GaAl3As2Sb2 (space group #8)
functional: HSE
mean electron effective mass: 0.13 electron masses

Mg2FeRh4Ge (space group P4/mmm), neutral Fe vacancy, 32-atom cell, from the pure elements
functional: r2SCAN+rVV10
formation energy: 2.8 eV

Pd5Ni7 (space group #12), (100)-oriented surface, 11.7 Å film
functional: r²SCAN
net magnetic moment: 0.7 μB per atom

W2Mo (space group #139), (110)-oriented surface, 11.1 Å film
functional: DFT-LDA
remark: doubtful: it includes the strain energy of another functional's geometry
surface energy: 3.6 J/m²